Relaxed structures from a DFT study of CHOH adsorbed on Rh(211) precovered with 1.7 (MeCp) per nm²

They can include metastable forms and reference structures, such as a clean host or a free molecule. Learned potentials proposed many of the starting structures, and made any amorphous part.

A slab (C19H23ORh120), relaxed in rev-vdW-DF2 with the first 60 atoms held:
163
Lattice="13.4753 0 0 -2.6951 13.2031 0 0 0 25" pbc="T T F"
Rh 6.738 0 6
Rh -0.27 1.32 6
Rh 6.199 2.641 6
Rh -0.808 3.961 6
Rh 5.66 5.281 6
Rh -1.347 6.601 6
Rh 5.121 7.922 6
Rh -1.887 9.242 6
Rh 4.582 10.562 6
Rh -2.426 11.883 6
Rh 2.156 0.44 6.778
Rh 8.624 1.76 6.778
Rh 1.617 3.081 6.778
Rh 8.085 4.401 6.778
Rh 1.078 5.721 6.778
Rh 7.546 7.042 6.778
Rh 0.539 8.362 6.778
Rh 7.007 9.682 6.778
Rh 0 11.002 6.778
Rh 6.468 12.323 6.778
Rh 11.05 0.88 7.556
Rh 4.043 2.2 7.556
Rh 10.511 3.521 7.556
Rh 3.504 4.841 7.556
Rh 9.972 6.161 7.556
Rh 2.965 7.482 7.556
Rh 9.433 8.802 7.556
Rh 2.426 10.122 7.556
Rh 8.894 11.443 7.556
Rh 1.887 12.763 7.556
Rh 0 0 8.334
Rh 6.468 1.32 8.334
Rh -0.539 2.641 8.334
Rh 5.929 3.961 8.334
Rh -1.078 5.281 8.334
Rh 5.39 6.601 8.334
Rh -1.617 7.922 8.334
Rh 4.851 9.242 8.334
Rh -2.156 10.562 8.334
Rh 4.312 11.883 8.334
Rh 8.894 0.44 9.112
Rh 1.887 1.76 9.112
Rh 8.355 3.081 9.112
Rh 1.347 4.401 9.112
Rh 7.816 5.721 9.112
Rh 0.808 7.042 9.112
Rh 7.277 8.362 9.112
Rh 0.27 9.682 9.112
Rh 6.738 11.002 9.112
Rh -0.269 12.323 9.112
Rh 4.312 0.88 9.89
Rh 10.78 2.2 9.89
Rh 3.773 3.521 9.89
Rh 10.241 4.841 9.89
Rh 3.234 6.161 9.89
Rh 9.702 7.482 9.89
Rh 2.695 8.802 9.89
Rh 9.163 10.122 9.89
Rh 2.156 11.443 9.89
Rh 8.624 12.763 9.89
Rh 12.115 6.599 10.65
Rh 13.193 1.317 10.657
Rh 6.186 2.637 10.655
Rh 12.653 3.957 10.661
Rh 5.639 5.279 10.661
Rh 5.103 7.922 10.666
Rh 11.571 9.238 10.66
Rh 4.567 10.559 10.662
Rh 11.034 11.884 10.663
Rh 4.027 13.197 10.662
Rh 2.139 0.457 11.42
Rh 8.607 1.742 11.399
Rh 1.594 3.063 11.44
Rh 8.061 4.399 11.394
Rh 1.051 5.716 11.427
Rh 7.524 7.047 11.393
Rh 0.518 8.342 11.414
Rh 6.986 9.693 11.416
Rh -0.019 10.997 11.394
Rh 6.446 12.308 11.423
Rh 11.059 0.866 12.196
Rh 4.039 2.204 12.182
Rh 10.512 3.515 12.178
Rh 3.501 4.846 12.21
Rh 9.972 6.176 12.17
Rh 2.967 7.475 12.193
Rh 9.428 8.827 12.201
Rh 2.435 10.111 12.197
Rh 8.889 11.448 12.192
Rh 1.886 12.775 12.188
Rh 6.466 1.335 13.034
Rh 12.924 2.621 13.021
Rh 5.928 3.965 13.035
Rh 12.377 5.287 13.02
Rh 5.379 6.599 13.035
Rh 11.841 7.923 13.036
Rh 4.854 9.24 13.037
Rh 11.307 10.565 13.026
Rh 4.308 11.881 13.038
Rh -2.693 13.201 13.018
Rh 8.866 0.469 13.69
Rh 8.311 3.082 13.687
Rh 1.324 4.385 13.673
Rh 7.79 5.713 13.698
Rh 7.262 8.329 13.675
Rh 0.232 9.698 13.673
Rh -0.292 12.287 13.666
Rh 0.735 7.038 13.816
Rh 6.686 10.993 13.842
Rh 1.836 1.727 13.921
Rh 3.768 3.498 14.44
Rh 9.652 7.436 14.412
Rh 2.102 11.422 14.397
Rh 4.291 0.83 14.458
Rh 10.724 2.258 14.482
Rh 10.167 4.815 14.476
Rh 3.148 6.151 14.477
Rh 2.609 8.805 14.474
Rh 9.099 10.092 14.483
Rh 8.567 12.777 14.458
H -0.647 4.24 15.43
C 11.064 3.686 15.903
C 1.9 0.903 16.009
C 0.817 7.108 15.967
C 6.878 11.046 16.006
H 1.054 0.224 16.124
C 1.811 2.33 16.067
H -0.222 6.904 16.249
C 3.29 0.522 16.324
H 0.884 2.863 16.279
O 12.333 4.037 16.275
C 1.877 6.116 16.251
H 6.882 8.178 16.319
C 1.429 8.424 16.257
C 7.955 10.065 16.324
H 5.844 10.835 16.301
C 7.457 12.383 16.27
C 3.155 2.873 16.358
C 4.057 1.724 16.531
H 0.834 9.294 16.542
H 9.541 0.037 16.554
H 1.639 5.097 16.551
C 3.093 6.807 16.57
C 2.816 8.25 16.596
C 9.164 10.806 16.573
C 8.855 12.234 16.561
H 10.469 3.509 16.82
H 0.852 12.753 16.753
H 5.975 2.646 16.887
C 7.643 8.716 16.911
H 3.283 3.761 16.989
H 8.539 8.077 16.964
H 10.056 10.393 17.047
H 9.484 12.99 17.033
H 5.95 0.887 17.14
H 3.959 6.372 17.075
H 4.727 9.091 17.112
H 3.38 10.258 17.161
C 5.365 1.81 17.259
C 3.665 9.215 17.367
H 7.249 8.838 17.938
H 5.189 1.97 18.339
H 3.56 9.035 18.453

A slab (C19H23ORh120), relaxed in rev-vdW-DF2 with the first 60 atoms held:
163
Lattice="13.4753 0 0 -2.6951 13.2031 0 0 0 25" pbc="T T F"
Rh 6.738 0 6
Rh -0.27 1.32 6
Rh 6.199 2.641 6
Rh -0.808 3.961 6
Rh 5.66 5.281 6
Rh -1.347 6.601 6
Rh 5.121 7.922 6
Rh -1.887 9.242 6
Rh 4.582 10.562 6
Rh -2.426 11.883 6
Rh 2.156 0.44 6.778
Rh 8.624 1.76 6.778
Rh 1.617 3.081 6.778
Rh 8.085 4.401 6.778
Rh 1.078 5.721 6.778
Rh 7.546 7.042 6.778
Rh 0.539 8.362 6.778
Rh 7.007 9.682 6.778
Rh 0 11.002 6.778
Rh 6.468 12.323 6.778
Rh 11.05 0.88 7.556
Rh 4.043 2.2 7.556
Rh 10.511 3.521 7.556
Rh 3.504 4.841 7.556
Rh 9.972 6.161 7.556
Rh 2.965 7.482 7.556
Rh 9.433 8.802 7.556
Rh 2.426 10.122 7.556
Rh 8.894 11.443 7.556
Rh 1.887 12.763 7.556
Rh 0 0 8.334
Rh 6.468 1.32 8.334
Rh -0.539 2.641 8.334
Rh 5.929 3.961 8.334
Rh -1.078 5.281 8.334
Rh 5.39 6.601 8.334
Rh -1.617 7.922 8.334
Rh 4.851 9.242 8.334
Rh -2.156 10.562 8.334
Rh 4.312 11.883 8.334
Rh 8.894 0.44 9.112
Rh 1.887 1.76 9.112
Rh 8.355 3.081 9.112
Rh 1.347 4.401 9.112
Rh 7.816 5.721 9.112
Rh 0.808 7.042 9.112
Rh 7.277 8.362 9.112
Rh 0.27 9.682 9.112
Rh 6.738 11.002 9.112
Rh -0.269 12.323 9.112
Rh 4.312 0.88 9.89
Rh 10.78 2.2 9.89
Rh 3.773 3.521 9.89
Rh 10.241 4.841 9.89
Rh 3.234 6.161 9.89
Rh 9.702 7.482 9.89
Rh 2.695 8.802 9.89
Rh 9.163 10.122 9.89
Rh 2.156 11.443 9.89
Rh 8.624 12.763 9.89
Rh 13.193 1.318 10.65
Rh 6.185 2.639 10.655
Rh 12.653 3.958 10.662
Rh 5.641 5.283 10.667
Rh 12.114 6.6 10.657
Rh 5.108 7.92 10.662
Rh 11.573 9.237 10.662
Rh 4.565 10.555 10.662
Rh 11.032 11.882 10.661
Rh 4.023 13.2 10.655
Rh 2.125 0.456 11.43
Rh 8.603 1.752 11.391
Rh 1.593 3.065 11.44
Rh 8.06 4.41 11.399
Rh 1.054 5.717 11.428
Rh 7.529 7.048 11.417
Rh 0.529 8.342 11.409
Rh 6.993 9.668 11.414
Rh -0.02 10.997 11.392
Rh 6.441 12.309 11.4
Rh 11.054 0.873 12.17
Rh 4.036 2.204 12.18
Rh 10.509 3.525 12.178
Rh 3.504 4.85 12.213
Rh 9.977 6.187 12.201
Rh 2.97 7.475 12.192
Rh 9.431 8.798 12.194
Rh 2.436 10.115 12.194
Rh 8.895 11.428 12.2
Rh 1.88 12.776 12.184
Rh 6.468 1.328 13.037
Rh 12.922 2.623 13.019
Rh 5.925 3.956 13.032
Rh 12.381 5.292 13.023
Rh 5.383 6.609 13.035
Rh 11.853 7.925 13.033
Rh 4.856 9.243 13.033
Rh 11.31 10.555 13.023
Rh 4.301 11.891 13.031
Rh 10.765 13.199 13.027
Rh 8.87 0.451 13.7
Rh 8.316 3.061 13.684
Rh 1.327 4.39 13.675
Rh 7.791 5.689 13.683
Rh 0.233 9.699 13.67
Rh 6.708 11.036 13.683
Rh -0.298 12.285 13.667
Rh 0.74 7.037 13.83
Rh 7.22 8.35 13.833
Rh 1.834 1.73 13.92
Rh 3.771 3.498 14.438
Rh 2.101 11.426 14.393
Rh 8.557 12.794 14.412
Rh 4.284 0.831 14.457
Rh 10.743 2.216 14.489
Rh 10.178 4.772 14.469
Rh 3.16 6.158 14.481
Rh 9.629 7.446 14.485
Rh 2.611 8.811 14.464
Rh 9.097 10.129 14.464
H -0.63 4.249 15.418
C 11.095 3.652 15.895
C 1.89 0.926 16.011
C 0.855 7.114 15.984
C 7.384 8.397 15.991
H 1.031 0.264 16.135
C 1.825 2.354 16.071
C 3.275 0.523 16.321
H 0.907 2.902 16.282
O 12.358 4.027 16.263
H 7.308 5.549 16.287
C 1.942 6.151 16.274
H -0.177 6.887 16.277
C 8.44 7.399 16.314
H 6.349 8.183 16.282
C 1.436 8.447 16.256
C 7.98 9.725 16.268
C 3.177 2.875 16.361
C 4.062 1.712 16.53
H 0.823 9.309 16.526
H 1.729 5.135 16.602
C 3.144 6.878 16.57
C 9.659 8.116 16.581
C 2.831 8.316 16.584
C 9.374 9.55 16.566
H 7.381 10.59 16.558
H 0.823 12.748 16.744
H 10.512 3.449 16.816
H 5.986 2.616 16.888
C 8.069 6.066 16.899
H 3.321 3.76 16.993
H 8.941 5.402 16.993
H 4.694 9.346 16.967
H 10.022 10.292 17.033
H 5.954 0.855 17.121
H 4.026 6.468 17.068
H 10.534 7.687 17.072
H 3.246 10.345 17.181
C 5.373 1.779 17.254
C 3.653 9.333 17.321
H 7.638 6.216 17.908
H 5.202 1.928 18.336
H 3.667 9.109 18.403

A slab (C19H23ORh120), relaxed in rev-vdW-DF2 with the first 60 atoms held:
163
Lattice="13.4753 0 0 -2.6951 13.2031 0 0 0 25" pbc="T T F"
Rh 6.738 0 6
Rh -0.27 1.32 6
Rh 6.199 2.641 6
Rh -0.808 3.961 6
Rh 5.66 5.281 6
Rh -1.347 6.601 6
Rh 5.121 7.922 6
Rh -1.887 9.242 6
Rh 4.582 10.562 6
Rh -2.426 11.883 6
Rh 2.156 0.44 6.778
Rh 8.624 1.76 6.778
Rh 1.617 3.081 6.778
Rh 8.085 4.401 6.778
Rh 1.078 5.721 6.778
Rh 7.546 7.042 6.778
Rh 0.539 8.362 6.778
Rh 7.007 9.682 6.778
Rh 0 11.002 6.778
Rh 6.468 12.323 6.778
Rh 11.05 0.88 7.556
Rh 4.043 2.2 7.556
Rh 10.511 3.521 7.556
Rh 3.504 4.841 7.556
Rh 9.972 6.161 7.556
Rh 2.965 7.482 7.556
Rh 9.433 8.802 7.556
Rh 2.426 10.122 7.556
Rh 8.894 11.443 7.556
Rh 1.887 12.763 7.556
Rh 0 0 8.334
Rh 6.468 1.32 8.334
Rh -0.539 2.641 8.334
Rh 5.929 3.961 8.334
Rh -1.078 5.281 8.334
Rh 5.39 6.601 8.334
Rh -1.617 7.922 8.334
Rh 4.851 9.242 8.334
Rh -2.156 10.562 8.334
Rh 4.312 11.883 8.334
Rh 8.894 0.44 9.112
Rh 1.887 1.76 9.112
Rh 8.355 3.081 9.112
Rh 1.347 4.401 9.112
Rh 7.816 5.721 9.112
Rh 0.808 7.042 9.112
Rh 7.277 8.362 9.112
Rh 0.27 9.682 9.112
Rh 6.738 11.002 9.112
Rh -0.269 12.323 9.112
Rh 4.312 0.88 9.89
Rh 10.78 2.2 9.89
Rh 3.773 3.521 9.89
Rh 10.241 4.841 9.89
Rh 3.234 6.161 9.89
Rh 9.702 7.482 9.89
Rh 2.695 8.802 9.89
Rh 9.163 10.122 9.89
Rh 2.156 11.443 9.89
Rh 8.624 12.763 9.89
Rh 13.192 1.314 10.659
Rh 6.185 2.639 10.654
Rh 12.651 3.952 10.655
Rh 5.638 5.277 10.656
Rh 12.109 6.605 10.65
Rh 5.101 7.924 10.663
Rh 11.574 9.245 10.662
Rh 4.571 10.562 10.663
Rh 11.038 11.88 10.67
Rh 4.028 13.195 10.665
Rh 2.142 0.439 11.424
Rh 8.604 1.741 11.401
Rh 1.597 3.046 11.433
Rh 8.061 4.399 11.391
Rh 1.044 5.714 11.399
Rh 7.513 7.045 11.398
Rh 0.511 8.371 11.416
Rh 6.991 9.693 11.417
Rh -0.011 10.997 11.422
Rh 6.458 12.312 11.416
Rh 11.062 0.866 12.199
Rh 4.04 2.197 12.179
Rh 10.509 3.514 12.176
Rh 3.502 4.824 12.189
Rh 9.968 6.177 12.166
Rh 2.965 7.496 12.194
Rh 9.43 8.827 12.202
Rh 2.428 10.124 12.191
Rh 8.896 11.446 12.198
Rh 1.893 12.754 12.21
Rh 0 0.003 13.025
Rh 6.469 1.326 13.03
Rh 12.925 2.63 13.02
Rh 5.926 3.955 13.039
Rh 12.365 5.284 13.015
Rh 5.374 6.595 13.031
Rh 11.84 7.927 13.04
Rh 4.853 9.249 13.034
Rh -2.155 10.565 13.038
Rh 4.317 11.882 13.032
Rh 8.871 0.47 13.691
Rh 8.308 3.081 13.686
Rh 1.307 4.424 13.67
Rh 7.785 5.71 13.696
Rh 0.775 7.012 13.669
Rh 7.259 8.327 13.675
Rh -0.289 12.317 13.67
Rh 0.212 9.647 13.84
Rh 6.684 10.995 13.838
Rh 1.833 1.758 13.903
Rh 4.328 0.896 14.424
Rh 3.173 6.147 14.396
Rh 9.648 7.436 14.411
Rh 10.729 2.264 14.485
Rh 3.705 3.546 14.476
Rh 10.157 4.816 14.47
Rh 2.634 8.753 14.478
Rh 9.092 10.087 14.491
Rh 2.097 11.411 14.467
Rh 8.566 12.774 14.465
H -0.683 4.326 15.51
C 11.03 3.699 15.914
C 1.561 2.344 16.012
C 0.407 9.621 16.004
C 6.845 11.041 15.999
C 2.142 1.039 16.052
H 1.562 0.124 16.19
H 0.504 2.546 16.18
C 2.628 3.317 16.328
O 12.278 4.074 16.327
H 0.405 6.776 16.331
H 6.791 8.192 16.296
C 1.494 8.653 16.32
H -0.624 9.39 16.302
C 7.91 10.05 16.319
H 5.808 10.83 16.291
C 0.974 10.961 16.264
C 7.435 12.372 16.268
C 3.577 1.163 16.362
C 3.857 2.597 16.538
H 9.526 0.032 16.551
C 2.696 9.404 16.572
C 2.374 10.831 16.558
C 9.124 10.777 16.582
H 0.348 11.797 16.564
C 8.83 12.209 16.568
H 10.415 3.496 16.813
H 2.41 4.291 16.77
H 5.981 2.638 16.91
H 2.086 6.663 16.933
C 1.188 7.303 16.903
H 8.444 8.042 16.949
C 7.566 8.704 16.893
H 4.099 0.425 16.98
H 3 11.588 17.034
H 9.466 12.958 17.042
H 3.59 8.998 17.051
H 10.003 10.355 17.074
H 5.166 4.196 17.16
C 5.058 3.109 17.277
H 0.82 7.42 17.94
H 7.167 8.831 17.919
H 4.963 2.885 18.355
